First-principles data

Substitutional hafnium on the tantalum site (4-fold site) in Ta5B2Ge (Fmmm) (1 in every 20 substituted) was studied in HISS, where its density of states within about 0.4 eV of the Fermi energy equals 0.275 states/eV per atom.
Within HISS, a neutral palladium-site vacancy in Y2Pt2Pd4B (I4/mmm) (36-site supercell) is found to have a density of states within about 0.4 eV of the Fermi energy of 0.263 states/eV per atom.
Within DFT (r2SCAN), Ag2Cu (P4/mmm) is found to have a density of states within about 0.4 eV of the Fermi energy of 0.263 states/eV per atom.
Within optB86b-vdW, a neutral nickel-site vacancy (next to 2 Co, 4 Fe and 6 Ni) in Fe3Co2Pt3Ni4 (Pm) (24-site supercell) is found to have a density of states within about 0.4 eV of the Fermi energy of 0.929 states/eV per atom, a spin polarization near E_F of -45.13 %, a total magnetic moment per cell of 29.93 Bohr magnetons and a largest atomic spin magnetic moment of 2.924 Bohr magnetons.
A neutral Sn vacancy in SiSn (Fmmm) (32-atom cell) was studied in DFT (r2SCAN), where its density of states within about 0.4 eV of the Fermi energy equals 0.202 states/eV per atom.
Ta3W2Mo (Pm) was studied in DFT-PBEsol, where its density of states within about 0.4 eV of the Fermi energy equals 0.726 states/eV per atom.
Within hybrid DFT (HSE06), Co5Ni3Si4 (Pm) is found to have a density of states within about 0.4 eV of the Fermi energy of 0.372 states/eV per atom.
A neutral calcium-site vacancy in CaIr2SiGe (P4/nmm) (30-site supercell) was studied in DFT (r2SCAN), where its density of states within about 0.4 eV of the Fermi energy equals 0.383 states/eV per atom.